Computed values

* a-InGaZnO4, In atom (bonded to 5 O; to 6 O without the defect; 2.37 Å from the defect) at an O vacancy (charge +2; the missing O was bonded to 2 In and 2 Zn; nearest metals Zn at 2.2 Å, In at 2.4 Å, In at 2.4 Å, Ga at 3.0 Å and Zn at 3.5 Å): LAK on r2SCAN geometries (remark: such values missed their lab check, which had only other elements; a learned potential made the glass; includes a lasting rearrangement of the glass) ¹¹⁵In quadrupolar coupling constant C_Q 327 MHz